With PBEsol, we obtain for a neutral Pd vacancy in CaPd2Ag4 (I4/mmm) (28-atom cell, from the pure elements) an E_form of 1.60 eV.